crystal; system; theory; remark; result
bare Ge(001)-2×1; band of the Ge-H stretch of GeH bonded to three Ge (one mode per cell) at the reacting site after the step SiH3CH3(g) → SiH2CH3* + H* (at the two atoms of one dimer (bare Ge and bare Ge)), cell area 2.6 nm²; PBEsol; "not checked against measurements; the product may have lower forms; rough, from few k-points"; IR intensity per cell summed over both in-plane directions 16 km/mol
H-terminated Si(100)-(2×1) (one H per dimer atom); band of the symmetric Si-C stretch of CH3 bonded to Si (one mode per cell) at the reacting site after the step Si-H* + SiMe3(NMe2) → Si-SiMe3* + HNMe2, cell area 1.2 nm²; r2SCAN+rVV10; "not checked against measurements; the product may have lower forms"; per-cell infrared absorption intensity for light polarized normal to the surface 4.7 km/mol